First-principles data

clean ruthenium (0001) surface, reaction Ru(tmm)(CO)3 → C7H5O3Ru* + H* (by C-H scission; Ru(tmm)(CO)3 = tricarbonyl(trimethylenemethane)ruthenium) at a full inhibitor layer of butanethiol (bound by BuSH → C4H9S* + ½ H2; 5.7 per nm²), 10 Pa gas pressure, 1.57 nm² cell by transition-state theory on optB88-vdW//r²SCAN+rVV10 (remark: not checked against measurements; from a constrained structure, not a true saddle; the final products' energy is unknown; the inhibitors move aside, over an unknown barrier; with estimated vibrations) → log10 of the net rate per site in s⁻¹, ignoring competing reactions (150 °C) -54.8, log10 of the net rate per site in s⁻¹, ignoring competing reactions (250 °C) -44.6, log10 of the net rate per site in s⁻¹, ignoring competing reactions (350 °C) -37.6
dissociative electron capture by gaseous CH3CHF to give CH3CH + F⁻, parent molecule: 1-fluoroethyl radical by r²SCAN-D4//ωB97X-D3(BJ) (remark: not checked against measurements; a ground state's spin is unsure) → thermochemical threshold energy at 0 K 1.84 eV
near-interface Si vacancy in a pseudomorphic Si0.75Ge0.25/Si(001) heterostructure, 7.5 Å into the Si from interface 1, at a site bonded to 4 Si by HSE06 (remark: one site in one model; this method missed its lab check) → transition level above valence band of Si (-1/-2) 0.88 eV, transition level below conduction band of Si (-1/-2) 0.25 eV
subsurface O_i beneath Ni/Si-terminated NiSi(111), axes b < a < c, 1.3 O atoms/nm², most stable site up to 2.15 Å deep by rev-vdW-DF2 (remark: this method missed its lab check on pure metals; a host atom moved far off its site; metastable, as a structure with a displaced host atom lies over 1 eV lower) → absorption energy (O taken from gaseous H2O minus H2, negative if exothermic) 1.99 eV, energy relative to O on the surface 3.33 eV
Cu dissolved interstitially in a-SiCN:H with 39% H, -1 charge state, Fermi level at the middle of the gap, averaged over supercells using the most stable site in each by PBEsol on r²SCAN geometries (remark: not checked against measurements; the glass is a bond-switching model) → solution energy (against bulk Cu) 1.88 eV, solution energy (against a free Cu atom) -2.19 eV
a free-standing (-111) film of 5 cation layers cut from monoclinic (P21/c) HfO2, at -3% biaxial strain, bare by r²SCAN+rVV10 (remark: this method missed its lab check) → change from the bulk in the spacing between cation layers 1 and 2 (counted from the surface, mean of both faces) 1.4 %, change from the bulk in the spacing between cation layers 2 and 3 (counted from the surface, mean of both faces) 1.5 %
the gas-phase dissociation InH3(NMe3) → InH2(NMe3) + H by CCSD(T)//ωB97X-D3(BJ) (remark: not checked against measurements) → bond dissociation energy at 0 K 3.20 eV
electron-impact ion-pair formation from gas-phase ScOCl giving ScCl⁺ and O⁻ by ωB97M-V//ωB97X-D3(BJ) (remark: not checked against measurements; unsure, as CCSD(T) disagrees) → thermochemical threshold energy at 0 K 11.90 eV
C11b MoSi2 (323) twin boundary by RPBE (remark: not checked against measurements) → grain boundary energy 1.460 J/m²
zinc blende SiGe, point defect Ir(Si), ordered alloy, lowest-energy configuration for each charge state by DD-r²SCAN (remark: the same atoms are lower as another defect; the spin is unsure; not checked against measurements) → transition level above valence band (0/-1) 0.87 eV, pressure coefficient of the transition level's height above the valence band (0/-1) -3 meV/GPa, pressure coefficient of the transition level's depth below the conduction band (0/-1) -14 meV/GPa
bare CoSi2(111), ending in a Si-Co-Si trilayer, N atom (bonded to N) of intact adsorbed N2, coverage 0.91 per nm² by RPBE ΔSCF on r²SCAN+rVV10 geometries (remark: not checked against measurements) → core-level N 1s binding-energy shift (relative to N bonded to N in gaseous N2, after adding the adsorbate-free surface's work function) -5.95 eV
gas-phase reaction WO2Cl2 + H2 → WO2HCl + HCl by PBE0-D3(BJ) (remark: not checked against measurements) → reaction enthalpy at 298 K 115.6 kJ/mol, reaction entropy at 298 K and 1 bar 34 J/(mol K)
gas-phase DEA channel MoCl3(NH2) + e⁻ → MoCl3⁻ + NH2 by r²SCAN-D4//ωB97X-D3(BJ) (remark: not checked against measurements) → thermochemical threshold energy at 0 K 0.81 eV
Y2Rh3Ge (R-3m), (10-10) top surface, current along [-12-10], single crystal with fully diffuse surfaces by r²SCAN + a Boltzmann size-effect model (remark: not checked against measurements; its bulk resistivity comes from a calculation that missed its lab check) → square-wire resistivity at 295 K (5 nm wide) 86.6 μΩ cm, square-wire resistivity at 295 K (10 nm wide) 62.1 μΩ cm, square-wire resistivity at 295 K (20 nm wide) 50.2 μΩ cm
reaction RhO(Cp)* → RhO* + (Cp)* on Rh(211) by optB88-vdW//rev-vdW-DF2 (remark: the same calculation in rev-vdW-DF2 missed its lab check; a bond is so stretched that an adsorbate may be little more than its pieces; the saddle has no imaginary mode on a rigid slab) → activation barrier from the adsorbed reactant 0.21 eV
freestanding (001)-oriented rutile TiO2 (P42/mnm) film 10 cation layers thick, biaxially strained by +2%, no adsorbates by r²SCAN+rVV10 (remark: not checked against measurements) → mean bond length in cation layer 1 (counted from the face with the higher vacuum level) 1.825 Å, mean bond length in cation layer 2 (counted from the face with the higher vacuum level) 1.938 Å, mean bond length in cation layer 3 (counted from the face with the higher vacuum level) 1.927 Å, mean bond length in cation layer 4 (counted from the face with the higher vacuum level) 1.942 Å, mean bond length in cation layer 5 (counted from the face with the higher vacuum level) 1.942 Å, mean bond length in cation layer 6 (counted from the face with the higher vacuum level) 1.942 Å